Q: What does r²SCAN ΔSCF on r²SCAN+rVV10 geometries give for a surface Si atom (bonded to 3 Ge, and to O of the adsorbate; 3.3 Å below the adsorbate-free surface's top heavy atom) beside reacted RuO4 (split into O2Ru (on Ge and Si), O (on Ge and Si) and O (on Si)) on (100)-oriented Si0.5Ge0.5 in the 2×1 dimer reconstruction with one chemisorbed Cl at every dimer atom (adsorbed at an areal density of 0.82/nm²) (remark: its lab check passed, but had no case like this; one random arrangement of the alloy; other products may be lower)?
A: The core-level Si 2p3/2 binding energy (from the vacuum level of the adsorbate-free surface, calibrated to one measured line) is 106.32 eV, the core-level Si 2p3/2 binding-energy shift (relative to the substrate's own line) is 1.01 eV, the initial-state part of the Si 2p3/2 shift (relative to the substrate's own line) is 0.76 eV and the final-state (screening) part of the Si 2p3/2 shift (relative to the substrate's own line) is 0.25 eV.

Q: What does r²SCAN ΔSCF on r²SCAN+rVV10 geometries give for a Si atom (in C4H13N2Si; bonded to H and 2 N, and to O of the surface) of the adsorbed product of the step SiH(NMe2)3 → SiH(NMe2)2* + NMe2* on clean monoclinic HfO2(-111) slab (adsorbed at an areal density of 0.76/nm²) (remark: its lab check passed, but had no case like this; the product may have lower forms)?
A: The core-level Si 2p3/2 binding energy (from the vacuum level of the adsorbate-free surface, calibrated to one measured line) is 107.53 eV.